Computed values

When ordered Cd0.8Zn0.2Se in R3m, no. 160 is calculated with r2SCAN + spin-orbit coupling (remark: The undoped crystal's own electrons and holes change the coefficient by 10 μV/K or more up to 10¹⁸ per cm³ at 900 K, and the second set's often at heavier doping and lower temperature too. Those values hang on the gap, and on giving electrons and holes the same relaxation time. r2SCAN usually makes a gap too narrow. HSE06 gives these bands a gap of 1.45 eV), the ratio of electrical conductivity to relaxation time at 600 K without doping is 0.00023 ×10¹⁸ per Ω m s and the ratio of electrical conductivity to relaxation time at 900 K without doping is 0.011 ×10¹⁸ per Ω m s.

When ZnIn2Te2S2 in P1, no. 1 is calculated with HSE06 + spin-orbit coupling, the ratio of electrical conductivity to relaxation time at 900 K without doping is 0.00011 ×10¹⁸ per Ω m s.

We ran r2SCAN + spin-orbit coupling on WMo2Se6 in P3m1, no. 156 (remark: The undoped crystal's own electrons and holes change the coefficient by 10 μV/K or more up to 10¹⁸ per cm³ at 900 K, and the second set's often at heavier doping and lower temperature too. Those values hang on the gap, and on giving electrons and holes the same relaxation time. r2SCAN usually makes a gap too narrow. HSE06 gives these bands a gap of 1.31 eV) and found that its undoped electrical conductivity over relaxation time along the a axis at 600 K is 0.00059 ×10¹⁸ per Ω m s and its undoped electrical conductivity over relaxation time along the a axis at 900 K is 0.029 ×10¹⁸ per Ω m s.

We ran r2SCAN + spin-orbit coupling on SnB2S4 in Cccm, no. 66 and found that its ratio of electrical conductivity to relaxation time at 900 K without doping is 0.00014 ×10¹⁸ per Ω m s.

When ErCuPb in P6_3mc, no. 186 is calculated with r2SCAN + spin-orbit coupling (remark: The undoped crystal's own electrons and holes change the coefficient by 10 μV/K or more up to 10²⁰ per cm³ at 300 K, up to 10²¹ at 600 K and up to 10²¹ at 900 K, and the second set's often at heavier doping and lower temperature too. Those values, of which some even have their sign reversed, hang on the overlap, and on giving electrons and holes the same relaxation time. r2SCAN can close a real gap. In the DFT code and without spin-orbit coupling, HSE06 gives these bands no gap), the ratio of electrical conductivity to relaxation time at 300 K without doping is 81 ×10¹⁸ per Ω m s, the ratio of electrical conductivity to relaxation time at 600 K without doping is 80 ×10¹⁸ per Ω m s and the ratio of electrical conductivity to relaxation time at 900 K without doping is 81 ×10¹⁸ per Ω m s.

We ran r2SCAN + spin-orbit coupling on Ba4In6O13 in Iba2 (remark: The undoped crystal's own electrons and holes change the coefficient by 10 μV/K or more up to 10¹⁸ per cm³ at 900 K, and the second set's often at heavier doping and lower temperature too. Those values hang on the gap, and on giving electrons and holes the same relaxation time. r2SCAN usually makes a gap too narrow. HSE06 gives these bands a gap of 1.65 eV) and found that its undoped electrical conductivity over relaxation time along the a axis at 600 K is 0.00092 ×10¹⁸ per Ω m s, its undoped electrical conductivity over relaxation time along the a axis at 900 K is 0.026 ×10¹⁸ per Ω m s, its b-axis electrical conductivity per relaxation time σ/τ of the undoped material at 600 K is 0.00054 ×10¹⁸ per Ω m s, its b-axis electrical conductivity per relaxation time σ/τ of the undoped material at 900 K is 0.015 ×10¹⁸ per Ω m s, its relaxation-time-normalized electrical conductivity of the undoped crystal parallel to the c axis at 600 K is 0.0010 ×10¹⁸ per Ω m s and its relaxation-time-normalized electrical conductivity of the undoped crystal parallel to the c axis at 900 K is 0.029 ×10¹⁸ per Ω m s.

When 1T-zirconium ditelluride in P-3m1, no. 164 is calculated with HSE06 + spin-orbit coupling, the ratio of electrical conductivity to relaxation time at 300 K without doping is 62 ×10¹⁸ per Ω m s, the ratio of electrical conductivity to relaxation time at 600 K without doping is 64 ×10¹⁸ per Ω m s and the ratio of electrical conductivity to relaxation time at 900 K without doping is 68 ×10¹⁸ per Ω m s.

We ran r2SCAN + spin-orbit coupling on BaMgGe in P4/nmm, no. 129 (remark: The undoped crystal's own electrons and holes change the coefficient by 10 μV/K or more up to 10²⁰ per cm³ at 300 K, up to 10²⁰ at 600 K and up to 10²¹ at 900 K, and the second set's often at heavier doping and lower temperature too. Those values hang on the overlap, and on giving electrons and holes the same relaxation time. r2SCAN can close a real gap. HSE06 gives these bands no gap) and found that its ratio of electrical conductivity to relaxation time at 300 K without doping is 25 ×10¹⁸ per Ω m s, its ratio of electrical conductivity to relaxation time at 600 K without doping is 26 ×10¹⁸ per Ω m s and its ratio of electrical conductivity to relaxation time at 900 K without doping is 28 ×10¹⁸ per Ω m s.

When gallium(III) telluride in Imm2, no. 44 is calculated with HSE06 + spin-orbit coupling, the undoped electrical conductivity over relaxation time along the a axis at 600 K is 0.0026 ×10¹⁸ per Ω m s, the undoped electrical conductivity over relaxation time along the a axis at 900 K is 0.092 ×10¹⁸ per Ω m s, the b-axis electrical conductivity per relaxation time σ/τ of the undoped material at 600 K is 0.00040 ×10¹⁸ per Ω m s, the b-axis electrical conductivity per relaxation time σ/τ of the undoped material at 900 K is 0.017 ×10¹⁸ per Ω m s, the relaxation-time-normalized electrical conductivity of the undoped crystal parallel to the c axis at 600 K is 0.0013 ×10¹⁸ per Ω m s and the relaxation-time-normalized electrical conductivity of the undoped crystal parallel to the c axis at 900 K is 0.044 ×10¹⁸ per Ω m s.

We ran r2SCAN + spin-orbit coupling on MnAlSi in Pnma, no. 62 (remark: The undoped crystal's own electrons and holes change the coefficient by 10 μV/K or more up to 10¹⁸ per cm³ at 600 K and up to 10¹⁹ at 900 K, and the second set's often at heavier doping and lower temperature too. Those values, of which some even have their sign reversed, hang on the gap, and on giving electrons and holes the same relaxation time) and found that its undoped electrical conductivity over relaxation time along the a axis at 600 K is 0.0064 ×10¹⁸ per Ω m s, its undoped electrical conductivity over relaxation time along the a axis at 900 K is 0.15 ×10¹⁸ per Ω m s, its b-axis electrical conductivity per relaxation time σ/τ of the undoped material at 600 K is 0.0084 ×10¹⁸ per Ω m s, its b-axis electrical conductivity per relaxation time σ/τ of the undoped material at 900 K is 0.20 ×10¹⁸ per Ω m s, its relaxation-time-normalized electrical conductivity of the undoped crystal parallel to the c axis at 600 K is 0.0044 ×10¹⁸ per Ω m s and its relaxation-time-normalized electrical conductivity of the undoped crystal parallel to the c axis at 900 K is 0.13 ×10¹⁸ per Ω m s.

When tantalum trisulfide in P2_1/m, no. 11 is calculated with r2SCAN + spin-orbit coupling (remark: The undoped crystal's own electrons and holes change the coefficient by 10 μV/K or more up to 10¹⁹ per cm³ at 300 K, up to 10²⁰ at 600 K and up to 10²⁰ at 900 K, and the second set's often at heavier doping and lower temperature too. Those values, of which some even have their sign reversed, hang on the gap, and on giving electrons and holes the same relaxation time. r2SCAN usually makes a gap too narrow. HSE06 gives these bands a gap of 0.49 eV), the intrinsic conductivity per relaxation time σ/τ at 300 K along the least conductive axis is 0.10 ×10¹⁸ per Ω m s, the intrinsic conductivity per relaxation time σ/τ at 600 K along the least conductive axis is 1.1 ×10¹⁸ per Ω m s and the intrinsic conductivity per relaxation time σ/τ at 900 K along the least conductive axis is 2.6 ×10¹⁸ per Ω m s.

When SrSnTa2O7 in I-4m2 is calculated with HSE06 + spin-orbit coupling, the ratio of electrical conductivity to relaxation time at 900 K without doping is 0.0025 ×10¹⁸ per Ω m s.